Compound  Case  Method  Remark  Isotropic hyperfine constant a_iso of ¹³⁹La [MHz]  Anisotropic ¹³⁹La hyperfine coupling constant b (A∥ = a + 2b) [MHz]
A-lanthanum oxide  V_La, charge 0, spin 1/2, about C1 symmetry, nucleus: La with 7 O at 2.28 to 2.79 Å, 2.63 Å from the atom with the most spin  PBEsol on HSE06 geometries  a lower, rearranged state exists; the state is in doubt; the isotropic part lacks core polarization  -7.20  0.35